We ran PET-MAD-S 1.6 (machine-learned potential) on titanium nitride fluoride (space group F-43m, #216) and found that its volume is 10 Å³ per atom.